{"compound": "Li2HgHF6", "space_group": "C2/m", "system": "(100) surface, 8.4 Å film", "method": "DFT-HSE06", "theoretical band-gap energy [eV]": 0.00}